Calculated properties

DFT (r2SCAN) gives hexagonal WMo₂N₃ (P6₃/mmc) ((0001) biaxial strain, ε_∥ = -2.4%, ε_⊥ = 0) an electronic density of states near the Fermi level (within about 0.4 eV) of 0.427 states/eV per atom.